First-principles data

compound; space group; case; theory; remark; result
NbMoSeSTe2; #156; -; DFT (LDA); -; electronic density of states near the Fermi level (within about 0.2 eV) 0.610 states/eV per atom
Ca2BiTaO6; P4/mmm; -; r2SCAN+rVV10; -; electronic density of states near the Fermi level (within about 0.2 eV) 0.103 states/eV per atom
PtPdNiSi6; Imm2; -; optB88-vdW; -; electronic density of states near the Fermi level (within about 0.2 eV) 0.301 states/eV per atom
PdAl; #221; constrained to the PdCu lattice; DFT (r2SCAN); -; "electronic density of states near the Fermi level (within about 0.2 eV) 0.287 states/eV per atom; mean Fermi speed 10.57 10⁵ m/s; isotropic shear modulus μ (Hill approximation) 75.04 GPa; Hill-averaged Young's modulus 203.3 GPa; second-order elastic constant C11 283.5 GPa; second-order elastic constant C12 208.7 GPa"
LiAg2Ga; #225; -; DFT (r2SCAN); -; "electronic density of states near the Fermi level (within about 0.2 eV) 0.260 states/eV per atom; mean Fermi speed 12.71 10⁵ m/s"
Ge3C; #11; -; optB86b-vdW; -; electronic density of states near the Fermi level (within about 0.2 eV) 0.173 states/eV per atom
IrNiCu; #156; -; DFT (r2SCAN); -; "electronic density of states near the Fermi level (within about 0.2 eV) 0.784 states/eV per atom; mean Fermi speed 3.863 10⁵ m/s; DOS spin polarization near EF -9.58 %; highest spin moment of any atom 0.708 μ_B"
SnGe7; #215; -; GFN1-xTB (tight binding); -; "electronic density of states near the Fermi level (within about 0.2 eV) 0.043 states/eV per atom; isotropic shear modulus μ (Hill approximation) 30.04 GPa; Hill-averaged Young's modulus 78.77 GPa; second-order elastic constant C11 100.9 GPa; second-order elastic constant C12 53.77 GPa; second-order elastic constant C44 35.34 GPa"
Hf2Mo2CN; #65; -; DFT (r2SCAN); -; electronic density of states near the Fermi level (within about 0.2 eV) 0.566 states/eV per atom
NbW3S8; -; atomically thin sheet; DFT-PBEsol; -; electronic density of states near the Fermi level (within about 0.2 eV) 0.306 states/eV per atom
TaPt3; #59; -3% isotropic strain within the (001) plane; DFT-PBEsol; -; "electronic density of states near the Fermi level (within about 0.2 eV) 0.563 states/eV per atom; ΔE vs. the undeformed cell 46.07 meV atom⁻¹; ⟨σ∥⟩ (tension positive) -16.46 GPa"
HfWN2; #187; under uniaxial strain of +2.4% in the [0001] direction; revTPSS; -; electronic density of states near the Fermi level (within about 0.2 eV) 0.124 states/eV per atom
Co4Al3Fe; #123; (100) biaxial strain, ε∥ = +3%, ε⊥ = 0; DFT (LDA); -; "electronic density of states near the Fermi level (within about 0.2 eV) 0.421 states/eV per atom; DOS spin polarization near EF 39.20 %; highest spin moment of any atom 2.870 μ_B"
AsNbO4; #115; -; DFT-PBE; -; electronic density of states near the Fermi level (within about 0.2 eV) 0.050 states/eV per atom
Hf2ZrRuN4; #47; -0.8% isotropic strain within the (001) plane; DFT-PBE; -; "electronic density of states near the Fermi level (within about 0.2 eV) 0.350 states/eV per atom; ΔE vs. the undeformed cell 2.342 meV atom⁻¹; ⟨σ∥⟩ (tension positive) -4.008 GPa"
Ir2PtNiSi4; #6; -2% isotropic strain within the (100) plane; AM05; -; "electronic density of states near the Fermi level (within about 0.2 eV) 0.254 states/eV per atom; ΔE vs. the undeformed cell 13.75 meV atom⁻¹; ⟨σ∥⟩ (tension positive) -7.947 GPa"
ZrTiSi2; #10; -; LAK; -; "electronic density of states near the Fermi level (within about 0.2 eV) 0.474 states/eV per atom; mean Fermi speed 3.929 10⁵ m/s"
Pt3Ni3Sn2; #115; -; DFT (LDA); doubtful; electronic density of states near the Fermi level (within about 0.2 eV) 0.385 states/eV per atom
Pb2HfNbO6; P4/mmm; -; DFT (r2SCAN); -; electronic density of states near the Fermi level (within about 0.2 eV) 0.361 states/eV per atom
Ni2AsSb; #187; -; r2SCAN+SOC; -; "electronic density of states near the Fermi level (within about 0.2 eV) 0.447 states/eV per atom; mean Fermi speed 6.202 10⁵ m/s"
L21 ZnCo2Ge; -; -; SCAN; -; "electronic density of states near the Fermi level (within about 0.2 eV) 0.474 states/eV per atom; mean Fermi speed 5.448 10⁵ m/s; highest spin moment of any atom 0.619 μ_B"
Li2Nb2O3Se3; R3; on the lattice of Li2Nb2O3S3; DFT-PBEsol; doubtful; electronic density of states near the Fermi level (within about 0.2 eV) 0.167 states/eV per atom
NiCu; #164; constrained to the NiPt lattice; DFT-PBEsol; -; "electronic density of states near the Fermi level (within about 0.2 eV) 1.310 states/eV per atom; mean Fermi speed 2.315 10⁵ m/s; DOS spin polarization near EF -68.54 %; highest spin moment of any atom 0.560 μ_B; isotropically averaged Drude plasma energy 5.246 eV; intraband plasma frequency ωp (E ∥ ab) 5.431 eV"
TaNbRu6; #123; +2.4% [001]/[110] shear strain; DFT (r2SCAN); -; "electronic density of states near the Fermi level (within about 0.2 eV) 1.096 states/eV per atom; ΔE vs. the undeformed cell 4.973 meV atom⁻¹; shear stress τ 4.448 GPa"
Nb2Ta3Ru3; R-3m; at 12 GPa; PW91; -; electronic density of states near the Fermi level (within about 0.2 eV) 0.973 states/eV per atom
TaMoS4; #187; -; LDA (VWN); -; electronic density of states near the Fermi level (within about 0.2 eV) 0.395 states/eV per atom
LaOs3Si2; #191; under uniaxial strain of +2% in the [11-20] direction; DFT-PBEsol; doubtful; "electronic density of states near the Fermi level (within about 0.2 eV) 0.889 states/eV per atom; ΔE vs. the undeformed cell 3.313 meV atom⁻¹"
TaNb2VC3; #160; -; DFT-PBE; -; electronic density of states near the Fermi level (within about 0.2 eV) 0.470 states/eV per atom
BaCd2S3; #65; P = 4 GPa; DFT-PBE; -; electronic density of states near the Fermi level (within about 0.2 eV) 0.104 states/eV per atom
YPtGa; P-62m; -; WC; -; electronic density of states near the Fermi level (within about 0.2 eV) 0.672 states/eV per atom
Cr3Ir; Pm-3n; -; DFT-PBEsol; -; electronic density of states near the Fermi level (within about 0.2 eV) 1.480 states/eV per atom
SnSi2; #164; -; PW91; -; electronic density of states near the Fermi level (within about 0.2 eV) 0.279 states/eV per atom